SiI3CH2CHCH2(ads) → CH2CHCH2(ads) + SiI3(ads) on PtSi(011) with Si termination, axes b < a < c by harmonic transition-state theory on rev-vdW-DF2 (remark: this method missed its lab check on barriers; a pose with a barely broken bond is lower; a much lower path may exist; only an estimate, as no saddle converged) => log10 k_b (s⁻¹ per site, unit coverages) at 300 °C -3.3